Calculated properties

formula; symmetry; case; functional; remark; result
SrCuAsF; P4/nmm, #129; -; TM; -; DOS near EF (about ±0.2 eV) 0.375 states/eV per atom
Fe2Si (diiron silicide); P-3m1, #164; -; LDA; -; "DOS near EF (about ±0.2 eV) 0.642 states/eV per atom; spin polarization near the Fermi level 38.54 %; largest atomic spin magnetic moment 2.418 Bohr magnetons; magnetocrystalline anisotropy per atom (positive favours an easy axis over an easy plane) -0.047 meV atom⁻¹; magnetocrystalline anisotropy energy density (positive for an easy axis) -0.750 MJ/m³; orbital part of the moment on the most strongly magnetic element 0.015 Bohr magnetons"
SrSc4Ga5; P4/mmm; -; AM05; doubtful; DOS near EF (about ±0.2 eV) 0.522 states/eV per atom
Co2NiSn; P4/mmm, #123; -; WC; -; "DOS near EF (about ±0.2 eV) 1.323 states/eV per atom; avg. Fermi velocity vF 1.520 10⁵ m/s; spin polarization near the Fermi level -75.11 %; largest atomic spin magnetic moment 1.008 Bohr magnetons"
Nb5Ta; P-62m, #189; -; r²SCAN-L; -; DOS near EF (about ±0.2 eV) 1.393 states/eV per atom
Ni3Sn4; C2/m, #12; -2.4% uniaxial deformation along [100]; SG4; doubtful: the average over energy may be far from the value at the Fermi level itself, and can even change the other way; DOS near EF (about ±0.2 eV) 0.410 states/eV per atom
Na2CuBr4; Cmmm, #65; -; r²SCAN; -; "DOS near EF (about ±0.2 eV) 0.194 states/eV per atom; spin polarization near the Fermi level -99.15 %; largest atomic spin magnetic moment 0.519 Bohr magnetons"
Zr4HfSiN2; P-6m2, #187; -; HSE12s; -; DOS near EF (about ±0.2 eV) 0.517 states/eV per atom
Ru2Ni3Al3Si2; Amm2; +2% biaxial strain in the (001) plane; r²SCAN; -; "DOS near EF (about ±0.2 eV) 0.312 states/eV per atom; strain-induced change in total energy 11.47 meV atom⁻¹; half-trace of the in-plane stress tensor (compression negative) 7.388 GPa"
MnCo; Pm-3m, #221; uniaxial [001] strain of +4.5%, laterally clamped; PBEsol; -; "DOS near EF (about ±0.2 eV) 0.928 states/eV per atom; avg. Fermi velocity vF 3.086 10⁵ m/s; spin polarization near the Fermi level 82.14 %; largest atomic spin magnetic moment 2.812 Bohr magnetons; magnetocrystalline anisotropy per atom (positive favours an easy axis over an easy plane) 0.024 meV atom⁻¹; magnetocrystalline anisotropy energy density (positive for an easy axis) 0.334 MJ/m³"
Zr2WCr2Mo; C2/m, #12; -; r²SCAN; -; DOS near EF (about ±0.2 eV) 0.555 states/eV per atom
HgSnBi2; P4/mmm, #123; -; HSE06; doubtful; "DOS near EF (about ±0.2 eV) 0.386 states/eV per atom; avg. Fermi velocity vF 10.95 10⁵ m/s"